compound  symmetry  system  experiment  theory  remark  result
Zr4NiCu  I422  neutral Zr antisite on the Ni site (Zr_Ni), 24-site supercell  -  TASK  -  average DOS within approximately ±0.4 eV of the Fermi level 1.041 states/eV per atom
Sr2Pd3ZnSi4  C222  Si-site Ga (Ga_Si) (site 3 of 3), 1 out of 12  -  HISS  -  average DOS within approximately ±0.4 eV of the Fermi level 0.316 states/eV per atom
Ta2Nb3VGe4  Amm2  -  -  DFT-PBEsol  -  average DOS within approximately ±0.4 eV of the Fermi level 0.635 states/eV per atom; mixing enthalpy with respect to P4/mbm TaNb2Ge2 and P4/mbm TaV2Ge2 11.14 meV atom⁻¹
Hf5Zr2C3N4  Cm  Zr-site Sn (Sn_Zr) (next to 3 C and 3 N), 1 out of 6  -  DFT-PBEsol  -  average DOS within approximately ±0.4 eV of the Fermi level 0.248 states/eV per atom
U3Ga5  Cmmm  Ga-site Ge (Ge_Ga) (site 2 of 3), x_Ge = 5%  -  rVV10  -  average DOS within approximately ±0.4 eV of the Fermi level 1.856 states/eV per atom
Mn3Ge  R-3m  -  Mn3Ge (hexagonal, P63/mmc): ordered moment 2 μB (for Mn, neutron diffraction)  vdW-DF-C09  -  average DOS within approximately ±0.4 eV of the Fermi level 1.243 states/eV per atom; electron spin polarization in an energy window around EF -14.72 %; maximum spin magnetic moment on a single atom 2.375 μ_B
Sc4Zn3Si  R-3m  neutral Si antisite on the Zn site (Si_Zn) (next to 8 Sc and 6 Zn), 32-site supercell  -  DFT-HSE06  -  average DOS within approximately ±0.4 eV of the Fermi level 0.441 states/eV per atom
Au3In4Sn2  P-3m1  -  -  SOGGA  -  average DOS within approximately ±0.4 eV of the Fermi level 0.370 states/eV per atom
La5In2As  I4/mcm  -  -  optPBE-vdW  -  average DOS within approximately ±0.4 eV of the Fermi level 1.033 states/eV per atom
La2NiCu3Si4  P-4m2  -  -  DFT-PBEsol  -  average DOS within approximately ±0.4 eV of the Fermi level 0.371 states/eV per atom
PtPd2Te4Se2  Cm  -  -  DFT-r2SCAN  doubtful: the average over energy may be far from the value at the Fermi level itself, and can even change the other way  average DOS within approximately ±0.4 eV of the Fermi level 0.375 states/eV per atom
Pt3Ge2  Cmcm  Pt-site Re (Re_Pt) (10-fold site), x_Re = 8.33%  -  DFT-r2SCAN  -  average DOS within approximately ±0.4 eV of the Fermi level 0.402 states/eV per atom
Sr8PtBi5  I-4  -  -  DFT-PBEsol  -  average DOS within approximately ±0.4 eV of the Fermi level 0.543 states/eV per atom
SrPd4Al8  C2/m  Pd-site Pt (Pt_Pd), 1 out of 8  -  DFT-HSE06  -  average DOS within approximately ±0.4 eV of the Fermi level 0.235 states/eV per atom
TaW3Se5Te3  P3m1  Se-site As (As_Se) (site 1 of 5), 1 out of 15  -  DFT-r2SCAN  -  average DOS within approximately ±0.4 eV of the Fermi level 0.334 states/eV per atom
HfPd5In4  P4/mmm  neutral Pd-site vacancy (V_Pd) (site 2 of 3), 40-site supercell  -  DFT-PBEsol  -  average DOS within approximately ±0.4 eV of the Fermi level 0.379 states/eV per atom